SnAs, (100) slab, roughly 8 Å in thickness, outermost Sn sites occupied by Ga
functional: DFT-HSE06
remark: doubtful
work function: 4.6 eV